First-principles data

β-trisilicon tetranitride, O-for-N substitution (ON), 2c (on the threefold axis) N site, charge -1, no free-carrier scattering, 1e20 defects/cm³, averaged over directions by r²SCAN + T-matrix and Boltzmann transport (remark: this method missed its lab check on dopants that give free carriers; the defect's scattering is probably a little low; this method makes the pure crystal's conductivity far too high; a defect's relative effect may be much too large) -> relative decrease in lattice thermal conductivity κ_L at room temperature 45 %
La-doped wurtzite AlN with La on 8.33% of cation sites, (0001) film at +3% biaxial strain, one quasi-random Al44La4N48 cell, uniform polarization reversal through the layered hexagonal structure by r²SCAN+rVV10 -> average displacement of the anions with respect to the cations 1.073 Å, effective anion charge averaged over the switching path -3.04 e
free-standing wurtzite (P6_3mc) GaN(0001) slab with 3 cation layers, 2×2 cell, with 1 × (N³⁻ added on the positive face and N³⁻ taken off on the negative face) per 35 Å² cell by r²SCAN+rVV10 (remark: not checked against measurements) -> polar displacement at the film center normalized to the bulk value (along the bulk polar direction) 95 %, in-plane cation–anion polar displacement magnitude δ_∥ at the film center 0.004 Å, cation off-centering with respect to the anion sublattice in the middle of the film, toward the positive face 0.607 Å
Rh(211) slab with a SiH adsorbate layer, 1.07 nm² cell by rev-vdW-DF2 -> integral formation energy per adsorbate at 0.9 nm⁻², SiH4(g)/H2(g) references -2.67 eV, integral formation energy per adsorbate at 3.7 nm⁻², SiH4(g)/H2(g) references -2.58 eV, integral formation energy per adsorbate at 5.6 nm⁻², SiH4(g)/H2(g) references -2.39 eV, integral formation energy per adsorbate at 7.5 nm⁻², SiH4(g)/H2(g) references -2.21 eV, integral formation energy per adsorbate at 9.4 nm⁻², SiH4(g)/H2(g) references -2.10 eV, integral formation energy per adsorbate at 11.2 nm⁻², SiH4(g)/H2(g) references -1.97 eV
Ru (0001), bare, reaction C5H14NSi* + NH3 → SiMe3(NMe2) + NH2* at a full inhibitor layer of (dimethylamino)trimethylsilane (bound by SiMe3(NMe2) → SiC5H14N* + ½ H2; 1.9 per nm²), 1.57 nm² cell, gas at 10 Pa by transition-state theory on rev-vdW-DF2//r²SCAN+rVV10 (remark: r2SCAN+rVV10 missed its lab check on layers' densities and losses) -> E_a(from adsorbed state, 250 °C) in the Arrhenius rate law 1.33 eV, lg(k/s⁻¹) for the reaction starting from the adsorbed state, 250 °C 0.6, log k_b (base 10, backward reaction, s⁻¹) at 250 °C 2.2, activation energy from the local Arrhenius slope for gaseous product desorption at 250 °C 0.71 eV, base-10 logarithm of the product desorption rate constant in s⁻¹ at 250 °C 12.2, log10 of the reactive sticking coefficient at 250 °C -10.5
a-InZnO (In:Zn = 1:1), O atom (bonded to 2 In and 2 Zn at 1.97 to 2.28 Å) (the higher in coupling of 2 such), defect-free, quenched sample 1 by HSE06 on r²SCAN geometries (remark: such values missed their lab check; a learned potential made the glass) -> ¹⁷O NMR quadrupolar coupling parameter C_Q 2.74 MHz
the Σ11 (7 7 10)/(1 1 14)[1-10] asymmetric tilt grain boundary in bcc Mo by r²SCAN -> radius of the largest sphere that contains no nucleus 2.22 Å
W substituting for Al at the Σ5 (210)[001] symmetric tilt grain boundary in L1_2-Al3Sc, one solute atom per 1.12 nm² by PBEsol (remark: not checked against measurements) -> Rice-Wang change in cleavage work per impurity atom (negative when embrittling), impurity at its minimum-energy site on either cleaved surface 0.51 eV
substitutional Zn on the Ru site at the Σ3 (112)[1-10] symmetric tilt grain boundary of CsCl-type RuAl, substituting on the most compressed Ru site, one solute atom per 0.87 nm² by r²SCAN (remark: not checked against measurements; the host has moments that may be an artifact) -> solute segregation energy, referenced to a substitutional site in bulk RuAl (negative values favour segregation) 0.38 eV
methylated a-SiO2 representing SiOCH, with surface densities of 2.8 nm⁻² for Si-CH3 and 1.4 nm⁻² for OH, reaction OH* + triazole → C2H2N3* + H2O (triazole = 1,2,4-triazole), 1.45 nm² cell, gas at 10 Pa by transition-state theory on r²SCAN+rVV10 (remark: this method missed its lab check on sticking probabilities; one patch of a glass that a learned potential made; the slab may have a lower form) -> lg(r_net / s⁻¹) per site, competing pathways excluded, T = 150 °C -7.0, lg(r_net / s⁻¹) per site, competing pathways excluded, T = 250 °C -5.9, lg(r_net / s⁻¹) per site, competing pathways excluded, T = 350 °C -5.1, lg(r_net / s⁻¹) per site, competing pathways excluded, T = 450 °C -4.5
amorphous HfO2 with 6.7 OH per nm², inhibitor layer of diethyl disulfide (bound by Et2S2 → Et2S2*), 1.19 nm² cell by optB88-vdW//r²SCAN+rVV10 (remark: r2SCAN+rVV10 missed its lab check on layers' densities and losses; one more molecule would fit; one patch of a glass that a learned potential made; this layer may not form) -> reaction energy per added molecule from 0 to 0.8 per nm² -1.36 eV, reaction energy per added molecule from 0.8 to 1.7 per nm² -0.76 eV
aqueous cleavage of the B-O bond of B(OH)2-OSi(OH)3 (a cluster model of borosilicate glass) by HF with acetic acid, 3 further explicit waters, etchant at 1 mol/L, its parts already together, associative path by ωB97M-V/C-PCM//B3LYP-D4 (remark: this method missed its lab check; the change with temperature is unreliable) -> log₁₀(k_TST/s⁻¹) per bond (80 °C, [preassociated etchant] = 1 M) 4.4
cobalt interstitial in amorphous HfSiO4, charge +2, Fermi level at mid-gap, mean over cells' lowest sites by HSE06 on r²SCAN geometries (remark: not checked against measurements; a learned potential made the glass) -> solution energy relative to an isolated Co atom -3.72 eV
W (wolfram) (space group Im-3m, No. 229), Ca at a substitutional site (CaW) by r²SCAN + defect scattering theory (remark: spin-orbit coupling would change it) -> Δρ_0/c in the dilute limit 7.49 μΩ cm per at.%
the gas-phase dissociation RhH(OAc)2 → RhH(OAc) + OAc by r²SCAN-D4//ωB97X-D3(BJ) (remark: not checked against measurements) -> bond dissociation energy at 0 K 4.08 eV
adsorbed MoF3 on Si-terminated Mo3Si(110) by detailed balance with unit sticking on r²SCAN+rVV10//rev-vdW-DF2 (remark: the same calculation in rev-vdW-DF2 missed its lab check on binding energies) -> log10 k_des (s⁻¹) at 200 °C -19.9, log10 k_des (s⁻¹) at 300 °C -13.3, log10 k_des (s⁻¹) at 400 °C -8.7